Computed values

Crystal  Space group  Theory  Remark  Alloy formation enthalpy from the Pm parent compounds SnGe3Se4 and SnGe3S4 [meV per atom]
SnGe3Se2S2  Pm, #6  rev-vdW-DF2  -  -1.286
Sn2Ge6SeS7  Cm, #8  LDA  doubtful: it includes the strain energy of another functional's geometry  2.568